Calculated properties

gaseous Bi(NEt2)3
functional: PBE0-D3(BJ)
shortest Bi-N distance (centre to ligand): 2.141 Å
longest Bi-N distance (centre to ligand): 2.153 Å
intrinsic atomic orbital charge on the central Bi: 1.07 e
Bader charge on the central Bi: 1.46 e